- uncovered TiN(100) surface, reaction TiCl3* → TiCl2* + Cl* (further dissociation; following TiCl4 → TiCl3* + Cl*; the grafted Ti is bonded to one N of the surface), 1.16 nm² slab cell: r2SCAN+rVV10 q_B(reacting Cl, TS) -0.70 e